Li at the Σ5 (210)[001] symmetric tilt grain boundary in bcc Mo, substituting for Mo 0.3 Å from the boundary plane, one solute atom per 0.89 nm²
functional: r2SCAN meta-GGA
remark: this method missed its lab check
E_seg relative to a substitutional site in bulk Mo (negative if bound): -0.56 eV